Calculated properties

According to harmonic transition-state theory on RPBE//rev-vdW-DF2, the dissociation of adsorbed IrH(PF₃)₄ into adsorbed Ir(PF₃)₄ and H on P-precovered Ir(111) (5.0 P atoms per nm²) (1.61 nm² of surface per periodic cell) has a log10 of the reverse rate constant in s⁻¹ at 300 °C, per site at unit coverages of 3.5 and a log10 of the reactive sticking coefficient at 300 °C of -22.0.